formula  case  method  remark  vertical emission energy for recombination of a conduction band electron with the defect in charge state +5 [eV]
monoclinic hafnium oxide  Ir_{i}, net spin 2 μB at charge +5 and 1 μB at charge +4  DD-r2SCAN  an unsure charge correction; such values missed their lab check  5.21